DFT results

According to LDA, trigonal SrFeCr₂O₈ (space group P3̄m1, trigonal) (under uniaxial strain of -2% in the [112̄0] direction) has a theoretical electronic band gap of 0.00 eV.
According to vdW-DF-cx, NbMn2Te6 (space group C2/m) has a magnetization M of 0.48 Bohr magnetons per atom.
In experiments on HfSi (Pnma), the formation enthalpy is -142.26 kJ/mol. At the optB88-vdW level, orthorhombic HfSi (space group Cmmm, orthorhombic) shows a formation enthalpy of -0.45 eV/atom.
At the LDA level, tetragonal Pt₃AgIn₂ (space group P4/mmm, tetragonal) shows a formation enthalpy of -0.27 eV/atom.